{"formula": "Sn4Ni3PdSr2", "sg": "P-4m2", "case": "Ni_Sn^0 (site 3 of 3), 30 atoms per supercell", "xc": "r2SCAN meta-GGA", "mean outward displacement of first-shell atoms from the defect site [angstrom]": -0.272, "maximum host-atom displacement Δr_max [angstrom]": 0.386}
{"formula": "CuScCaS2Te", "sg": "Cmcm", "case": "Te_Cu^0, 36 atoms per supercell", "xc": "r2SCAN meta-GGA", "remark": "doubtful: the cell, or its vacuum, may be too small for this result", "mean outward displacement of first-shell atoms from the defect site [angstrom]": 0.534, "maximum host-atom displacement Δr_max [angstrom]": 0.796}
{"formula": "Ga5As3Sb2", "sg": "Cm", "case": "Va_Ga^0 (next to 4 As), 30 atoms per supercell", "xc": "r2SCAN meta-GGA", "mean outward displacement of first-shell atoms from the defect site [angstrom]": -0.163, "maximum host-atom displacement Δr_max [angstrom]": 0.193}
{"formula": "Al4CaSrO8", "sg": "Imm2", "case": "Va_O^0 (site 3 of 3), 42 atoms per supercell", "xc": "HSE06 hybrid DFT", "mean outward displacement of first-shell atoms from the defect site [angstrom]": -0.121, "maximum host-atom displacement Δr_max [angstrom]": 0.162}
{"formula": "Pb7SnS6Se2", "sg": "P2/m", "case": "neutral Se vacancy, 32-atom cell", "xc": "r2SCAN meta-GGA", "mean outward displacement of first-shell atoms from the defect site [angstrom]": -0.134, "maximum host-atom displacement Δr_max [angstrom]": 0.321}
{"formula": "Hg4SSeTe2", "sg": "I-42m", "case": "Va_Hg^0, 32 atoms per supercell", "xc": "r2SCAN meta-GGA", "mean outward displacement of first-shell atoms from the defect site [angstrom]": -0.233, "maximum host-atom displacement Δr_max [angstrom]": 0.323}
{"formula": "SrB2PbO6", "sg": "R-3", "case": "neutral O vacancy, 40-atom cell", "xc": "r2SCAN meta-GGA", "mean outward displacement of first-shell atoms from the defect site [angstrom]": 0.269, "maximum host-atom displacement Δr_max [angstrom]": 0.643}
{"formula": "Cd5Pb2Te7", "sg": "P1", "case": "Va_Te^0 (site 7 of 7), 28 atoms per supercell", "xc": "GGA-PBEsol", "mean outward displacement of first-shell atoms from the defect site [angstrom]": -0.313, "maximum host-atom displacement Δr_max [angstrom]": 1.404}
{"formula": "Ti5Ge3", "sg": "Fmmm", "case": "Va_Ge^0 (10-fold site), 32 atoms per supercell", "xc": "r2SCAN meta-GGA", "mean outward displacement of first-shell atoms from the defect site [angstrom]": 0.048, "maximum host-atom displacement Δr_max [angstrom]": 0.092}
{"formula": "YInSe2", "sg": "R3m", "case": "neutral In-on-Se antisite (3-fold site), 28-atom cell", "xc": "r2SCAN meta-GGA", "mean outward displacement of first-shell atoms from the defect site [angstrom]": 0.199, "maximum host-atom displacement Δr_max [angstrom]": 0.718}
{"formula": "SnNb2", "sg": "I4/mmm", "case": "Va_Sn^0, 27 atoms per supercell", "xc": "r2SCAN meta-GGA", "mean outward displacement of first-shell atoms from the defect site [angstrom]": 0.063, "maximum host-atom displacement Δr_max [angstrom]": 0.119}
{"formula": "ZnHg3CdTe5", "sg": "Cm", "case": "Va_Te^0 (site 4 of 5), 30 atoms per supercell", "xc": "r2SCAN meta-GGA", "mean outward displacement of first-shell atoms from the defect site [angstrom]": 0.079, "maximum host-atom displacement Δr_max [angstrom]": 1.074}